First-principles data

Calculations on a neutral In-on-Pt antisite (site 5 of 5) in FePt₁₂In₃ in P4/mmm (32 atoms per supercell) with PBEsol+DMFT yield a max. long-lived d moment (PM state) of 3.065 μB and a highest instantaneous on-site magnetic moment of the d electrons of 3.184 μB.

Calculations on a neutral Ti vacancy (6-fold site) in Ti₃VTe₆ in R-3 (30 atoms per supercell) with PBEsol+DMFT yield a max. long-lived d moment (PM state) of 2.735 μB and a highest instantaneous on-site magnetic moment of the d electrons of 3.006 μB.

Calculations on the (010) surface plane of Mn₂Al₃Si₂ in Cm (d_slab = 4.5 Å) with PBEsol+DMFT yield a max. long-lived d moment (PM state) of 2.805 μB and a highest instantaneous on-site magnetic moment of the d electrons of 3.113 μB.

With PBEsol+DMFT, we obtain for the (11-20) surface of FeIr2Pd in R3m (5.4 Å film) a max. long-lived d moment (PM state) of 2.547 μB and a highest instantaneous on-site magnetic moment of the d electrons of 2.793 μB.

Calculations on a neutral Bi vacancy (6-fold site) in MnBi₂S₄ in C2/m (28 atoms per supercell) with PBEsol+DMFT (remark: not the ground state) yield a max. long-lived d moment (PM state) of 4.753 μB and a highest instantaneous on-site magnetic moment of the d electrons of 4.779 μB.

Calculations on a (11-20) surface slab of BaPdAs (thickness of about 9 Å, with substitution of the outermost Pd by Pt) with PBEsol+DMFT yield a max. long-lived d moment (PM state) of 0.033 μB, a highest instantaneous on-site magnetic moment of the d electrons of 0.642 μB and a ratio of the quasiparticle effective mass to the band mass of 1.007.

With PBEsol+DMFT, we obtain for a neutral Sc vacancy in ScFeZn₄ in F-43m (24 atoms per supercell) a max. long-lived d moment (PM state) of 1.927 μB and a highest instantaneous on-site magnetic moment of the d electrons of 2.328 μB.

Calculations on the (110) surface plane of RuCo₂Al in Fm-3m (d_slab = 6.1 Å) with PBEsol+DMFT yield a max. long-lived d moment (PM state) of 1.011 μB, a highest instantaneous on-site magnetic moment of the d electrons of 1.633 μB and a ratio of the quasiparticle effective mass to the band mass of 2.391.

With PBEsol+DMFT, we obtain for MgRu₄FeGa₂ in P4/mmm (remark: not the ground state) a max. long-lived d moment (PM state) of 2.322 μB and a highest instantaneous on-site magnetic moment of the d electrons of 2.628 μB.

With PBEsol+DMFT, we obtain for Mn₂FeWO₆ in R3 a max. long-lived d moment (PM state) of 4.814 μB and a highest instantaneous on-site magnetic moment of the d electrons of 4.833 μB.

With PBEsol+DMFT, we obtain for Cu substituting for Ca in CaMnF6 in R-3 (1 in 4) a max. long-lived d moment (PM state) of 2.956 μB and a highest instantaneous on-site magnetic moment of the d electrons of 3.100 μB.

With PBEsol+DMFT, we obtain for a neutral Ta-on-vanadium antisite in VHfTaC₃ in P3m1 (24 atoms per supercell) a max. long-lived d moment (PM state) of 0.201 μB and a highest instantaneous on-site magnetic moment of the d electrons of 1.766 μB.